We ran r2SCAN+rVV10 on CsBiSeS [R3m, No. 160] and found that its splitting of the top two valence bands is 0.62 eV.
We ran r2SCAN+rVV10 on C₇H₇ClN₄ [P2₁/c, No. 14] and found that its splitting of the top two valence bands is 0.00 eV.
When K₃Pm₂TbSe₆ (potassium promethium terbium selenide) [C2/m, No. 12] is calculated with r2SCAN+rVV10, the splitting of the top two valence bands is 0.00 eV.
When Sc2Se3 [P-3m1] is calculated with r2SCAN+rVV10, the splitting of the top two valence bands is 0.02 eV.
When Ag2ZnP2O7 [P42/mnm] is calculated with r2SCAN, the splitting of the top two valence bands is 0.00 eV.
When Ruddlesden–Popper NaLaTiO₄ is calculated with r2SCAN, the splitting of the top two valence bands is 0.00 eV.
When K₂LuIO₆ [Fm3̄m, No. 225] is calculated with r2SCAN, the splitting of the top two valence bands is 0.00 eV.
When Ag2MgSiSe3S [Cm] is calculated with r2SCAN, the splitting of the top two valence bands is 0.09 eV.
We ran r2SCAN on Rb₃Sr₂BiO₆ (rubidium strontium bismuth oxide) [C2/m, No. 12] and found that its splitting of the top two valence bands is 0.01 eV.
When Ag₃(NO₃)₂(SCN) [P1̄, No. 2] is calculated with r2SCAN, the splitting of the top two valence bands is 0.10 eV.
We ran r2SCAN+rVV10 on (NH₄)₂C₄O₄ [P2₁/c, No. 14] and found that its splitting of the top two valence bands is 0.00 eV.
When RaSeO₃ [P2₁/m, No. 11] is calculated with r2SCAN, the splitting of the top two valence bands is 0.00 eV.
When Ba₆La₂Al₄O₁₅ (barium lanthanum aluminum oxide) [P2/c, No. 13] is calculated with r2SCAN, the splitting of the top two valence bands is 0.00 eV.
We ran r2SCAN on CaTeF6 [C2/m] and found that its splitting of the top two valence bands is 2.68 eV.
We ran r2SCAN on the Ta-Ru-Pt-Sn compound Ta₂RuPtSn₂ [I4̄2d, No. 122] and found that its splitting of the top two valence bands is 0.00 eV.
When Te₆O₁₁Cl₂ [Cmcm, No. 63] is calculated with r2SCAN+rVV10, the splitting of the top two valence bands is 0.00 eV.
When ZrSnO₄ (zirconium tin oxide) [I4₁/a, No. 88] is calculated with r2SCAN, the splitting of the top two valence bands is 0.00 eV.
When RbKSnO₃ (rubidium potassium tin oxide) [C2/c, No. 15] is calculated with r2SCAN, the splitting of the top two valence bands is 0.00 eV.
We ran r2SCAN+rVV10 on Bi₄MgS₇ (bismuth magnesium sulfide) [Cm, No. 8] and found that its splitting of the top two valence bands is 0.39 eV.
When Ba2Cu2HfSe5 [C2/m] is calculated with r2SCAN+rVV10, the splitting of the top two valence bands is 0.04 eV.
We ran r2SCAN on Sr₂BN₂F [Pnma, No. 62] and found that its splitting of the top two valence bands is 0.06 eV.
When HgZnSe₂ (mercury zinc selenide) [I4̄2d, No. 122] is calculated with r2SCAN+rVV10, the splitting of the top two valence bands is 0.00 eV.
When LiCeBiS4 [Imma] is calculated with r2SCAN+rVV10, the splitting of the top two valence bands is 0.01 eV.
We ran r2SCAN on K₂MgH₂F₂ [I4/mmm, No. 139] and found that its splitting of the top two valence bands is 2.62 eV.